At the PBEsol level, LiCaN [Pnma] (+2% (001) biaxial strain) shows a strain energy of 4.563 meV per atom and a mean in-plane stress (negative in compression) of 2.811 GPa.

At the PBEsol level, HfZr3O8 [P-4m2] (shear strain of +2.25% between the [001] and [110] directions) shows a strain energy of 0.538 meV per atom and a shearing stress (τ) of 0.703 GPa.